Calculated properties

At the HSE06 level, As substituting for P (site 1 of 8) in Ga3Al3B2P8 (R3m) (1 in 24) (remark: doubtful: it includes the strain energy of another functional's geometry) shows a substitution energy of 0.01 eV.

At the revTPSS level, B substituting for Ga (site 2 of 4) in InGa4AlP6 (Pmm2) (1 in 8) (remark: doubtful: it includes the strain energy of another functional's geometry) shows a substitution energy of 1.19 eV.

At the SevenNet-l3i5 (machine-learned potential) level, a Bi atom occupying a Te lattice site (site 1 of 2) in S3Se3Te2Zn8 (P3m1) (1 in every 6 substituted) shows a substitution energy of 1.62 eV.

At the r²SCAN level, Hf substituting for Sc (next to 7 Ga) in Sc4PdGa3 (Pmm2) (1 in 16) shows a substitution energy of 0.46 eV.

According to PET-OMat-S (machine-learned potential), a Si atom occupying a P lattice site in HgNaO4P (Cmcm) (1 in every 4 substituted) has a substitution energy of 1.28 eV.

According to HSE06, a Ni atom occupying a Co lattice site in Co8PdS8 (I4/mmm) (1 in every 16 substituted) has a substitution energy of -0.56 eV.

At the r²SCAN level, Mn substituting for Mg (site 6 of 6) in Mg4YCu (Cmmm) (1 in 32) shows a substitution energy of 0.43 eV.

At the HSE06 level, Si substituting for As in MgPd7As2Te2 (I4/mmm) (1 in 4) shows a substitution energy of 0.10 eV.